{"formula": "W₂VS₄Se₂", "sg": "Cm, #8", "xc": "PBE+D3(BJ)", "density of states at the Fermi energy [states/eV per atom]": 0.429}
{"formula": "CaGa₂", "sg": "P6/mmm, #191", "case": "initial symmetry P6/mmm", "xc": "DFT (LDA)", "density of states at the Fermi energy [states/eV per atom]": 0.438, "Fermi velocity averaged over the Fermi surface [10⁵ m/s]": 7.072}
{"formula": "CdGeN₂", "sg": "P3m1, #156", "xc": "PBEsol+D3(BJ)", "density of states at the Fermi energy [states/eV per atom]": 0.115}
{"formula": "Pb2TaSnO6", "sg": "Fm-3m", "xc": "DFT (LDA)", "density of states at the Fermi energy [states/eV per atom]": 0.323}
{"formula": "RbYMo₂O₆", "sg": "P4/mmm, #123", "xc": "DFT (PBE)", "density of states at the Fermi energy [states/eV per atom]": 0.378}
{"formula": "W", "sg": "Im-3m", "xc": "LAK", "density of states at the Fermi energy [states/eV per atom]": 0.330, "Fermi velocity averaged over the Fermi surface [10⁵ m/s]": 8.843, "arithmetic mean of the Voigt and Reuss shear moduli [GPa]": 151.9, "E_VRH [GPa]": 391.2, "elastic modulus C11 [GPa]": 537.3, "elastic modulus C12 [GPa]": 191.4, "experiment": "shear modulus = 160 GPa (298 K, annealed), Young's modulus = 407 GPa (bcc, 293 K), C11 = 523 GPa (cubic, single crystal, 298 K, adiabatic), C12 = 205 GPa (single crystal, 293 K)"}
{"formula": "TaIrAl₂", "sg": "I-4m2, #119", "case": "uniaxially strained by -2.4% along [110]", "xc": "DFT (PBEsol)", "density of states at the Fermi energy [states/eV per atom]": 0.556, "Fermi velocity averaged over the Fermi surface [10⁵ m/s]": 3.576, "E_strain [meV atom⁻¹]": 7.619, "applied uniaxial stress (σ > 0 for tension) [GPa]": -6.878}
{"formula": "Hg3S2Se", "sg": "P-3m1", "xc": "r2SCAN+rVV10", "remark": "doubtful", "density of states at the Fermi energy [states/eV per atom]": 0.412}